| crystal | space group | case | theory | remark | result |
|---|---|---|---|---|---|
| (001)-oriented Hf2TiO6 surface | P42/mnm, no. 136 | 4.7 Å thick film | r2SCAN+D3(BJ) | - | electron affinity (EA) 1.79 eV |
| Ca4RhPd3 | P4/mmm, no. 123 | neutral Pd monovacancy (VPd) (site 1 of 3), supercell of 32 atoms | r2SCAN | - | average displacement of first-nearest-neighbor atoms away from the defect site 0.008 angstrom; maximum atomic displacement in the host lattice 0.034 angstrom |
| In5GaTe4Se2 | P3m1, no. 156 | - | PBEsol | - | electronic DOS in a window of about ±0.4 eV centered on the Fermi energy 0.429 states/eV per atom |
| U3H2O10 | P-1, no. 2 | N substituting for O (NO) (site 5 of 5), site fraction 1/20 | r2SCAN | - | total magnetic moment per cell 1 μ_B; largest atomic spin magnetic moment 0.594 μ_B |
| MgCd2Cl6 | - | neutral Cl monovacancy (VCl) (next to 3 Cd) in a sheet, supercell of 27 atoms | r2SCAN+D4 | doubtful | electron affinity (EA) 4.75 eV |
| TiGeO4 | Cm | neutral H interstitial, 36-atom cell, from the pure elements | PBEsol | - | ΔEf -0.04 eV |
| BaTa4O6 | P4/mmm, no. 123 | K substituting for Ba (KBa), site fraction 1/4 | GAM | doubtful: it includes the strain energy of another functional's geometry | substitution energy E_sub 0.89 eV |
| (100)-oriented RbMoPO5Cl surface | P4/nmm, no. 129 | 6.5 Å thick film | LDA | doubtful: it includes the strain energy of another functional's geometry | γ_surf 0.30 J m⁻² |
| YZrAs | I4/mmm, no. 139 | neutral Zr monovacancy (VZr), 30-atom cell, μi = μi(pure element) | r2SCAN | - | ΔEf 0.57 eV |
| (10-10)-oriented Zr3IrRh2Zn3 surface | P-62m, no. 189 | 18.8 Å thick film | PBEsol | - | work function φ 4.00 eV |
| (10-10)-oriented PtAs surface | P63/mmc, no. 194 | 10.1 Å thick film | PBEsol | - | work function φ 4.85 eV |
| TaW7 | R-3m, no. 166 | neutral W monovacancy (VW) (site 3 of 3), supercell of 32 atoms | TM | - | electronic DOS in a window of about ±0.4 eV centered on the Fermi energy 0.473 states/eV per atom |
| MnCoGe | Pnma | (001) surface, 14.0 Å film | HSE06 | - | magnetic moment per atom 1.52 μB per atom |
| SrAl2Ge2O8 | P-3, no. 147 | Ga substituting for Ge (GaGe), 12.5% Ga doping | r2SCAN | - | a 5.312 angstrom; unit-cell parameter c 7.779 angstrom; mean distance between the dopant and its 4 nearest neighbours 1.836 angstrom; per-atom volume change ΔV/V0 0.307 % |
| Tl2Cu2GeTe4 | Fmm2 | neutral Te vacancy (site 2 of 2), 36-atom cell, from the pure elements | r2SCAN+SOC | doubtful: it includes the strain energy of another functional's geometry | ΔEf 1.39 eV |
| (110)-oriented Mg3La4Y surface | P4/mmm, no. 123 | 10.9 Å thick film | PBEsol | - | electronic DOS in a window of about ±0.2 eV centered on the Fermi energy 1.388 states/eV per atom |